Task: estimate the r2SCAN meta-GGA result for CoRh₆Ir [P4/mmm].
Answer: plasma energy ħω_p 5.31 eV, RMS Fermi velocity 3.89 ×10⁵ m/s, product of electrical resistivity ρ and carrier mean free path λ 7.48 ×10⁻¹⁶ Ω m², plasma frequency along the direction where it is lowest 5.27 eV, plasma frequency along the direction where it is highest 5.38 eV and ρ0λ along the best axis 6.75 ×10⁻¹⁶ Ω m²

Task: estimate the r2SCAN meta-GGA result for Na₅Pr₄Si₄O₁₆F [I4̄].
Answer: Pr 5d PDOS per atom integrated over occupied states 1.2, band center ε_5d − E_VBM of occupied Pr states -2.55 eV, Si 3p PDOS per atom integrated over occupied states 0.9, band center ε_3p − E_VBM of occupied Si states -3.42 eV, O 2p PDOS per atom integrated over occupied states 5.1 and band center ε_2p − E_VBM of occupied O states -1.83 eV